First-principles data

Q: What does PET-OMAD-S (machine-learned potential) give for a sheet of ordered Sc$_{2}$SeTe$_{0.5}$S$_{1.5}$?
A: The formation energy per atom is -1.70 eV atom⁻¹.

Q: What does PBE+D3(BJ) give for a sheet of ordered Hf$_{0.5}$Zr$_{0.5}$SnS$_{4}$ (Pm, monoclinic) (layer count 1)?
A: The formation energy per atom is -1.00 eV atom⁻¹.